[ωB97M-V/SMD//B3LYP-D4 with no outer waters] MnF4(H2O)2⁻ (aq), spin quintet, in an octahedral ligand field: Wiberg bond order from Mn to F = 0.43, Wiberg bond order from Mn to water = 0.12